MACE-MPA-0 (machine-learned potential) run on MgSeO4 (Cmcm) finished: arithmetic mean of the Voigt and Reuss shear moduli = 41.13 GPa, polycrystalline Young's modulus (Hill) = 101.0 GPa, Poisson's ratio from the Hill-averaged bulk and shear moduli = 0.228, speed of sound (longitudinal, polycrystalline) = 5.684 km s⁻¹, transverse acoustic velocity v_T in polycrystalline form = 3.375 km s⁻¹, Debye temperature from elastic wave velocities = 475.4 K
PET-OMat-S (machine-learned potential) run on BiSbY2 (R-3m) finished: arithmetic mean of the Voigt and Reuss shear moduli = 28.47 GPa, polycrystalline Young's modulus (Hill) = 72.38 GPa, stiffness matrix element C11 = 88.63 GPa, stiffness matrix element C12 = 28.66 GPa, stiffness matrix element C13 = 40.82 GPa, stiffness matrix element C33 = 76.45 GPa
GFN1-xTB (tight binding) run on In5P4As (R3m) finished: arithmetic mean of the Voigt and Reuss shear moduli = 22.66 GPa, polycrystalline Young's modulus (Hill) = 60.85 GPa, stiffness matrix element C11 = 99.54 GPa, stiffness matrix element C12 = 49.74 GPa, stiffness matrix element C13 = 44.16 GPa, stiffness matrix element C33 = 105.5 GPa
SevenNet-l3i5 (machine-learned potential) run on TiAlO3 (titanium aluminum oxide) (R3c) finished: arithmetic mean of the Voigt and Reuss shear moduli = 79.75 GPa, polycrystalline Young's modulus (Hill) = 212.3 GPa, stiffness matrix element C11 = 344.9 GPa, stiffness matrix element C12 = 183.5 GPa, stiffness matrix element C13 = 136.8 GPa, stiffness matrix element C33 = 296.7 GPa
DFT (PBEsol) run on Na2SeSiZn2 (P4mm) finished: arithmetic mean of the Voigt and Reuss shear moduli = 14.05 GPa, polycrystalline Young's modulus (Hill) = 37.63 GPa, stiffness matrix element C11 = 93.55 GPa, stiffness matrix element C12 = 10.07 GPa, stiffness matrix element C13 = 20.61 GPa
PET-MAD-S 1.6 (machine-learned potential) run on PSbScV (P63mc) finished: arithmetic mean of the Voigt and Reuss shear moduli = 69.17 GPa, polycrystalline Young's modulus (Hill) = 168.9 GPa, stiffness matrix element C11 = 170.2 GPa, stiffness matrix element C12 = 52.30 GPa, stiffness matrix element C13 = 72.70 GPa, stiffness matrix element C33 = 175.6 GPa
GFN1-xTB (tight binding) run on α-Sn (Fd-3m) finished: arithmetic mean of the Voigt and Reuss shear moduli = 17.70 GPa, polycrystalline Young's modulus (Hill) = 48.24 GPa, stiffness matrix element C11 = 74.46 GPa, stiffness matrix element C12 = 50.86 GPa, stiffness matrix element C44 = 23.21 GPa, Poisson's ratio from the Hill-averaged bulk and shear moduli = 0.363; vs experimental value: C11 69 GPa (cubic, single crystal), C12 29.3 GPa (gray tin), C44 36 GPa (gray tin (α), single crystal); Sn (I41/amd): shear modulus 18 GPa (cast), Poisson's ratio 0.33 (293 K, annealed); Sn (β, I41/amd): Young's modulus 54 GPa
PBE+D3(BJ) run on AsBGaN (P-6m2) (remark: doubtful) finished: arithmetic mean of the Voigt and Reuss shear moduli = 43.27 GPa, polycrystalline Young's modulus (Hill) = 108.4 GPa, stiffness matrix element C11 = 385.7 GPa, stiffness matrix element C12 = 136.2 GPa, stiffness matrix element C13 = 1.73 GPa, stiffness matrix element C33 = 28.87 GPa